Simulation summary

crystal  space group  system  functional  remark  number of unpaired electrons in the -1 charge state  number of unpaired electrons in the -2 charge state
BiIn₃Te₆  P2₁/m  indium-on-bismuth antisite (In_Bi)  r2SCAN+rVV10 with HSE06 band edges  further charges may be stable  1  0.00